First-principles data

Formula & Symmetry & System & Method & Remark & Result \\
\hline
NbWMo$_{2}$Si$_{8}$ & I4/mmm & neutral W$_{\mathrm{Mo}}$ defect, 24 atoms per supercell & MS2 & - & mean density of states in a window of roughly ±0.4 eV centred on E$_{F}$ 0.225 states/eV per atom \\
MgAl$_{2}$B$_{6}$ & - & (10-10) thin film, ~14 Å slab cut parallel to {11-20} of the hexagonal parent structure, with Sn occupying the outermost Al sites & DFT-HSE06 & - & calculated energy band gap 0.00 eV \\
Pt13Ag3 & Amm2 & - & HSEsol & - & mean density of states in a window of roughly ±0.4 eV centred on E$_{F}$ 0.860 states/eV per atom \\
MgCd$_{4}$Te$_{5}$ & R3m & - & SG4 & - & CBM effective mass 0.08 mₑ \\
MnPSe$_{4}$ & C2/m & - & DFT-HSE06 & doubtful: it includes the strain energy of another functional's geometry & E$_{f}$ -0.20 eV atom⁻¹ \\
B1 SrO & - & Ce$_{\mathrm{Sr}}$ defect, substitution level 1/16 & DFT-HSE06 & doubtful: it includes the strain energy of another functional's geometry & substitution energy E$_{sub}$ -0.50 eV \\
Ag$_{2}$W$_{2}$O$_{7}$ & P-1 & Mo$_{\mathrm{W}}$ defect (5-fold site), substitution level 1/8 & DD-PBE0+SOC & - & calculated largest eigenvalue gap in the neighborhood of the Fermi level 3.008 eV; calculated HOMO-LUMO gap 3.008 eV \\
Li2IrI3Br3 & P1 & - & rVV10 & - & mean density of states in a window of roughly ±0.4 eV centred on E$_{F}$ 0.647 states/eV per atom; G$_{H}$ 6.45 GPa; E$_{Hill}$ 17.47 GPa; maximum zone-centre phonon frequency ω$_{max}$ of the modelled cell 272.0 cm^-1; mixing energy relative to Li$_{2}$IrBr$_{6}$ and Li$_{2}$IrI$_{6}$ in the P-31m structure -1.571 meV atom⁻¹; Poisson's ratio (Hill) 0.354 \\
Rb$_{2}$Ag$_{2}$ZrSe$_{2}$Te$_{2}$ & C2 & Ba$_{\mathrm{Rb}}$ defect, substitution level 1/8 & r2SCAN+D3(BJ) & doubtful: it includes the strain energy of another functional's geometry & substitution energy E$_{sub}$ -0.15 eV \\
MgLa$_{9}$Sn$_{2}$ & P4/mmm & - & r2SCAN+SOC & - & mean density of states in a window of roughly ±0.4 eV centred on E$_{F}$ 1.228 states/eV per atom \\
Sc$_{3}$Pd$_{2}$Zn$_{3}$ & P-62m & (10-10) facet, 6.0 Å slab & DFT-r2SCAN & doubtful & mean density of states in a window of roughly ±0.2 eV centred on E$_{F}$ 0.886 states/eV per atom \\
CdP$_{2}$ & Pna2$_{1}$ & Au$_{\mathrm{Cd}}$ defect, substitution level 1/8 & DFT-HSE06 & doubtful: it includes the strain energy of another functional's geometry & substitution energy E$_{sub}$ 1.27 eV \\
MnGaB & Cmmm & (110) facet, 5.5 Å slab & HSEsol & - & net magnetization 0.51 μ_B/atom \\
Ba$_{2}$Au$_{3}$Cu & Fmmm & neutral V$_{\mathrm{Au}}$ defect (site 2 of 2), 36 atoms per supercell & BEEF-vdW & - & mean density of states in a window of roughly ±0.4 eV centred on E$_{F}$ 0.405 states/eV per atom \\
BaSr$_{3}$Bi$_{2}$S & I4mm & - & AM05 & - & E$_{f}$ -1.32 eV atom⁻¹ \\
MgCd$_{2}$S$_{2}$Te & Cm & - & SevenNet-0 (machine-learned potential) & - & incompressibility 44 GPa \\